{"compound": "In2TeP", "space_group": "Imma, No. 74", "method": "MACE-MPA-0 (machine-learned potential)", "frequency of the lowest Γ-point optical mode (negative values denote imaginary frequencies) [1/cm]": 34.66}